1. GeBiSbS4 (R3m, No. 160): DFT (LDA) (remark: without LO-TO splitting) highest phonon wavenumber at q = 0 (without LO–TO splitting) 291 cm^-1
2. BaSrCoNiO5 (Pmmm, No. 47), at 4 GPa: DFT (LDA) net magnetization 0.40 μB/atom